Q: What does r2SCAN+rVV10 give for rubidium scandium niobium oxide (Rb3ScNb2O8) (space group P-3m1, #164)?
A: The modulus of rigidity is 30 GPa and the Young modulus is 76 GPa.

Task: estimate the r2SCAN+rVV10 result for rubidium potassium chloride (RbK3Cl4) (space group Pm-3m, #221).
Answer: E_form -2.3 eV per atom

Task: estimate the r²SCAN result for bismuth platinum telluride (BiPtTe) (space group P3m1, #156).
Answer: K_0 46 GPa

Q: What does r2SCAN+rVV10 give for CuMnF4 (space group C2/m)?
A: The atomic volume is 12 Å^3/atom.